DFT results

LDA run on Hf3SnSe7Te [P3m1], +2.4% biaxial strain in the (0001) plane, other dimensions held (remark: doubtful: the average over energy may be far from the value at the Fermi level itself, and can even change the other way) finished: density of states N(E) averaged over approximately EF ± 0.4 eV = 0.157 states/eV per atom
GGA-PBEsol run on PdCo2Ni2Si10 [R3m], at 3 GPa finished: density of states N(E) averaged over approximately EF ± 0.4 eV = 0.226 states/eV per atom